DFT results

hybrid DFT (HSE06) predicts that Sc on Hf's site next to interstitial H in HfZrO4 (Pc) (polar orthorhombic phase, Hf and Zr in alternate (001) planes, charge -1, spin 1/2, about C1 symmetry, nucleus: Sc with 7 O at 2.10 to 2.32 Å and 1 H at 2.36 Å, part of the defect, 3.77 Å from the atom with the most spin) (remark: transition-metal guests' couplings missed their lab check; this charge is never the stable one) has a principal ⁴⁵Sc hyperfine value (smallest in size) of -2.42 MHz, a principal ⁴⁵Sc hyperfine value (middle in size) of -3.28 MHz, a principal ⁴⁵Sc hyperfine value (largest in size) of -4.30 MHz and a core-polarization part of the isotropic ⁴⁵Sc hyperfine coupling of -0.97 MHz.